Calculated properties

compound, system, theory, Hirshfeld spin population on each H atom, lowest Hirshfeld spin population on one F atom, highest Hirshfeld spin population on one F atom
gaseous WH2F4⁺, "doublet, rearranged, cation of: tetrafluorodihydridotungsten", ωB97X-D3(BJ), 0.01, 0.03, 0.09